First-principles data

- LaZn2P2 (P-3m1): r²SCAN states at the Fermi level 0.37 per eV per atom
- La2Pd4ZnAs3 (#115): r²SCAN unscreened plasma energy of free electrons 3.69 eV, least unscreened plasma energy over polarisations 2.80 eV, lowest plasmon 13.11 eV, sunlight absorbed by an opaque piece 48 %, daylight through a 10 nm film 36 %, width of hyperbolic range 0.00 eV
- HfCoPdAl (#216): r²SCAN electrons per atom (filled shells, Hf 5d) 3.1, band centre from the Fermi level (filled shells, Hf 5d) -2.93 eV, electrons per atom (filled shells, Co 3d) 7.8, band centre from the Fermi level (filled shells, Co 3d) -2.38 eV, electrons per atom (filled shells, Pd 4d) 9.2, band centre from the Fermi level (filled shells, Pd 4d) -4.33 eV
- TiCuGeSi (P4/nmm): r²SCAN field gradient Vzz (Si) -2.95 ×10²¹ V/m², field gradient's asymmetry (Si) 0.00
- Rh5ZnB2 (#71): r²SCAN permittivity at 633 nm (ε1) -5.1, permittivity at 633 nm (ε2) 25
- C22H20Mn2N4O12P2 (#2): r²SCAN+rVV10 bulk over shear modulus 2.31, longitudinal sound speed 4.31 km/s, transverse sound speed 2.26 km/s, mean sound speed 2.52 km/s, Debye temperature 346 K, minimum lattice thermal conductivity 1.0 W/(m K)
- brandtite Ca2Mn(AsO4)2·2H2O: r²SCAN+U mean Bader charge (Ca) 1.66 e, mean Bader charge (Mn) 1.59 e, mean Bader charge (H) 0.64 e, mean Bader charge (As) 2.80 e, mean Bader charge (O) -1.31 e
- PdPt7Bi2As2 (#139): r²SCAN resistivity times mean free path along worst axis 30.2 ×10⁻¹⁶ Ω m²